DFT results

[r2SCAN+rVV10] rhombohedral cesium gold aluminum bromide CsAuAl2Br8 (space group No. 148): modulus of the gold nuclear quadrupole coupling e²Qq/h = 22.0 MHz, highest Au NQR frequency = 11.0 MHz
[r2SCAN+rVV10] K2AuBr2Cl2 (space group Fmmm): modulus of the gold nuclear quadrupole coupling e²Qq/h = 283 MHz, highest Au NQR frequency = 142 MHz
[r2SCAN+rVV10] orthorhombic Na-Au-Bi compound Na2AuBi (space group No. 63): modulus of the gold nuclear quadrupole coupling e²Qq/h = 447 MHz, highest Au NQR frequency = 242 MHz
[r2SCAN+rVV10] monoclinic AuCsPS2Se (space group No. 12): modulus of the gold nuclear quadrupole coupling e²Qq/h = 706 MHz, highest Au NQR frequency = 354 MHz